First-principles data

crystal & space group & method & longitudinal speed of sound in a polycrystal [km/s] & transverse speed of sound in a polycrystal [km/s] & elastic Debye temperature [K] \\
\hline
monoclinic ZnTiZrN & P2/m & PBEsol & 5.972 & 3.264 & 445.9 \\
orthorhombic NiRbH & Cmcm & HSE06 & 2.847 & 1.526 & 177.9 \\